DFT results

triclinic O20 Si1 V7 (P1, triclinic), spin polarization neglected / r2SCAN+U / formation energy: -2.26 eV per atom
orthorhombic Ag7 Bi8 Cs1 F32 (Immm, orthorhombic) / r2SCAN0 / formation energy: -2.21 eV per atom